Computed values

BLYP gives Al3Ir2Y (P6/mmm, hexagonal) (remark: doubtful: it includes the strain energy of another functional's geometry) a formation energy from the elements of -0.89 eV atom⁻¹.
MACE-MPA-0 (machine-learned potential) gives Zn2Ca2Sr (Cmmm, orthorhombic) a formation energy from the elements of -0.20 eV atom⁻¹.
WC predicts that SiGe (P-6m2, hexagonal) has a formation energy from the elements of 0.02 eV atom⁻¹.
DFT (LDA) predicts that Sc3Br2ClI6 (Cm, monoclinic) (remark: doubtful: it includes the strain energy of another functional's geometry) has a formation energy from the elements of -1.56 eV atom⁻¹.
DFT-r2SCAN gives SnHf2SiO8 (Cmm2, orthorhombic) a formation energy from the elements of -2.96 eV atom⁻¹.
DFT-HSE06 gives AgK3Rb2O2Te (Pmm2, orthorhombic) a formation energy from the elements of -1.02 eV atom⁻¹.
rev-vdW-DF2 predicts that In2Sc2LaN5 (Imm2, orthorhombic) (remark: doubtful: it includes the strain energy of another functional's geometry) has a formation energy from the elements of -1.00 eV atom⁻¹.
r²SCAN+rVV10 gives Cd2Hg2ZnS5 (I-4m2) a formation energy from the elements of -0.63 eV atom⁻¹.
SCAN+rVV10 predicts that ZrHf2S4Te2 (P3m1, trigonal) has a formation energy from the elements of -1.51 eV atom⁻¹.
DFT-r2SCAN predicts that MoAlN2 (P3m1) has a formation energy from the elements of -0.75 eV atom⁻¹.
LAK gives Pd2PtMg (P4/mmm, tetragonal) (remark: doubtful: it includes the strain energy of another functional's geometry) a formation energy from the elements of -0.45 eV atom⁻¹.
DFT-HSE06 gives Ba4Cd2BiAs3 (Cm) a formation energy from the elements of -1.06 eV atom⁻¹.
OFR2 gives YNi2In (P63/mmc) a formation energy from the elements of -0.42 eV atom⁻¹.
vdW-DF-cx predicts that GaRhLa2 (Amm2, orthorhombic) (remark: doubtful: it includes the strain energy of another functional's geometry) has a formation energy from the elements of -0.64 eV atom⁻¹.
SevenNet-l3i5 (machine-learned potential) predicts that Ru2CoAl3 (P-3m1) has a formation energy from the elements of -0.68 eV atom⁻¹.
SCAN+rVV10 predicts that ZnHgCd2Te4 (Pm, monoclinic) (remark: doubtful: it includes the strain energy of another functional's geometry) has a formation energy from the elements of -0.35 eV atom⁻¹.
DFT-PBEsol gives CuIrWNb (Pmm2, orthorhombic) a formation energy from the elements of -0.11 eV atom⁻¹.
MS1 predicts that Ga3Cs3Sb2AsH3 (R3, rhombohedral) has a formation energy from the elements of -0.37 eV atom⁻¹.
MACE-MPA-0 (machine-learned potential) gives ZnCa3O4 (Pm, monoclinic) a formation energy from the elements of -2.61 eV atom⁻¹.
r²SCAN+D3(BJ) gives PtHf4S6Se4 (P3m1, trigonal) a formation energy from the elements of -1.50 eV atom⁻¹.
DFT-r2SCAN gives TlMgP (P4/nmm, tetragonal) a formation energy from the elements of -0.37 eV atom⁻¹.
DFT-r2SCAN predicts that ZrSnSi2O7 (C2, monoclinic) has a formation energy from the elements of -2.85 eV atom⁻¹.
DFT-PBEsol gives WRh3 (P63/mmc) a formation energy from the elements of -0.30 eV atom⁻¹.
optB86b-vdW gives AgLi4Y (F-43m, cubic) a formation energy from the elements of 0.02 eV atom⁻¹.